Simulation summary

We ran PBE on ordered TaTiSi₁.₅Ge₀.₅ (Pm, No. 6) (on the lattice of W2Ti2Si3Ge) and found that its density of states within about 0.2 eV of the Fermi level is 0.595 states/eV per atom.
When BaSrZrNbO₆ (F4̄3m, No. 216) (-0.8% biaxial strain in the (110) plane) is calculated with PBEsol, the density of states within about 0.2 eV of the Fermi level is 0.200 states/eV per atom, the energy relative to the unstrained cell is 1.869 meV/atom and the mean in-plane stress, positive in tension is -2.591 GPa.
We ran SCAN on SnHgSTe (Pmm2, No. 25) (on the lattice of PbHgSTe) and found that its density of states within about 0.2 eV of the Fermi level is 0.137 states/eV per atom.
When NiPd (Pm3̄m, No. 221) is calculated with r2SCAN, the density of states within about 0.2 eV of the Fermi level is 0.935 states/eV per atom, the mean Fermi velocity is 4.287 10⁵ m/s, the spin polarisation near the Fermi level is -76.57 % and the largest spin moment on one atom is 0.922 μB.
When ordered CoSi₀.₅Ge₀.₅ (Pmc2₁, No. 26) (+0.8% uniaxial strain along [100]) is calculated with PBE, the density of states within about 0.2 eV of the Fermi level is 0.701 states/eV per atom, the energy relative to the unstrained cell is 0.205 meV/atom and the uniaxial stress, positive in tension is 0.746 GPa.
We ran r2SCAN on TlSe (Fm3̄m, No. 225) and found that its density of states within about 0.2 eV of the Fermi level is 0.551 states/eV per atom and its mean Fermi velocity is 7.738 10⁵ m/s.
We ran vdW-DF-cx on AuIn₃PAs₃ (Amm2, No. 38) and found that its density of states within about 0.2 eV of the Fermi level is 0.357 states/eV per atom.
We ran WC on RuRhNi (I4mm) and found that its density of states within about 0.2 eV of the Fermi level is 1.347 states/eV per atom and its mean Fermi velocity is 3.470 10⁵ m/s.